First-principles data

Compound; Space group; System; Theory; Result
MgHg₂Zn₂S₅; R3m, rhombohedral; -; PET-MAD-S 1.6 (machine-learned potential); formation enthalpy -0.80 eV/atom
SrPdAg₄; P6̄m2, hexagonal; -; GGA-PBEsol; atomic volume 20.1 A^3/atom
VNb2CN2; I4/mmm; -; r²SCAN; "density 7.360 g/cm3; mean NN distance 2.097 Å; lattice parameter a 3.061 Å; cell length c 13.33 Å; average nearest-neighbor distance at the 6-coordinate V site 2.183 Å"
TiAgZnCd; P4mm, tetragonal; keeping the TiAgZnIn lattice; GGA-PBEsol; "phonon contribution to the basal-plane electrical resistivity at 300 K 17.58 μΩ·cm; 300 K lattice-scattering resistivity along c 23.84 μΩ·cm; electron-phonon mass enhancement parameter λ 0.344; mean free path of electrons at 300 K 5.949 nm"
Y₄AuZn₂Al; R3̄m, rhombohedral; -; PET-OMat-S (machine-learned potential); atomic volume 23.2 A^3/atom
NbCuZn₂; P4/mmm, tetragonal; -; PET-OMAD-S (machine-learned potential); formation enthalpy -0.10 eV/atom
NaH₃N₃C₃O₃Cl; R3m, rhombohedral; -2.25% (0001) biaxial strain, out-of-plane dimension fixed; r²SCAN; static relative permittivity 4.0
Ti₆TaMoGe₄; C2/m, monoclinic; -; r²SCAN; "lattice parameter a 8.446 Å; b lattice parameter 7.025 Å; cell length c 6.706 Å; density 7.512 g/cm3; mean NN distance 2.690 Å; β angle of the conventional unit cell 108.3 degrees"